Computed values

formula, space group, case, functional, result
PbRu₃O₈, "Cmmm, no. 65", under biaxial strain of -0.5% in the (001) plane, DFT-PBEsol, average volume per atom 11.5 Å³ per atom
ordered Ba₀.₅Sr₀.₅Ti₀.₅Zr₀.₅O₃, "F4̄3m, no. 216", -, MACE-MPA-0 (machine-learned potential), B_0 158 GPa